Neutral interstitial P in P (Cmce) (relative to the pure elements, supercell of 48 atoms) was studied in CHGNet 0.3.0 (machine-learned potential) (remark: doubtful: it includes the strain energy of another functional's geometry), where its formation enthalpy equals 0.90 eV.
A neutral Sc antisite on the In site in Y₂ScInN₄ (R3m) (relative to the pure elements, supercell of 32 atoms) was studied in PET-MAD-S 1.6+D3(BJ) (machine-learned potential), where its formation enthalpy equals -4.27 eV.
Within DFT-PBE, a neutral Be-on-S antisite (next to 3 Be and 1 Zn) in BeZnS2 (P3m1) (under -3% of biaxial strain in the (0001) plane, 36-atom cell, from the pure elements) is found to have a formation enthalpy of 6.67 eV.
Within PET-OMat-S (machine-learned potential), neutral interstitial Cu in ScInO₃ (R32) (relative to the pure elements, supercell of 40 atoms) is found to have a formation enthalpy of 3.19 eV.
Within DFT-PBEsol, a neutral Ta antisite on the Nb site (site 3 of 3) in ordered Ta₀.₅Nb₀.₅N (P6̄) (relative to the pure elements, supercell of 36 atoms) is found to have a formation enthalpy of 0.00 eV.
Within AM05, the neutral Sn vacancy in SnS₂ (I4̄2d) (30-site supercell, μ_Sn at the Sn-rich limit) (remark: doubtful: it includes the strain energy of another functional's geometry) is found to have a formation enthalpy of 2.12 eV.
Within DFT-PBEsol, a neutral Al antisite on the Ga site in ordered Ga₀.₄Al₀.₆Sb (Imm2) (relative to the pure elements, supercell of 30 atoms) is found to have a formation enthalpy of 0.02 eV.
The neutral B vacancy (site 2 of 2) in TiNbB₂ (Amm2) (relative to the pure elements, supercell of 28 atoms) was studied in DFT-PBEsol, where its formation enthalpy equals 3.53 eV.
Within MACE-MPA-0+D3(BJ) (machine-learned potential), the neutral Y vacancy (site 1 of 2) in Y₂TaNbO₈ (C2) (relative to the pure elements, supercell of 24 atoms) is found to have a formation enthalpy of 13.15 eV.
Within MACE-MPA-0 (machine-learned potential), the neutral In vacancy (next to 3 As and 1 P) in In₃Ga₂PAs₄ (Cm) (relative to the pure elements, supercell of 30 atoms) is found to have a formation enthalpy of 2.29 eV.
Neutral interstitial Pd in PdSeS (Pca2₁) (relative to the pure elements, supercell of 24 atoms) was studied in DFT-PBEsol, where its formation enthalpy equals 0.62 eV.
Within DFT-PBEsol, the neutral Hf vacancy (site 2 of 2) in ordered Hf₀.₇₅Zr₀.₂₅O₂ (P4̄m2) (relative to the pure elements, supercell of 48 atoms) is found to have a formation enthalpy of 16.61 eV.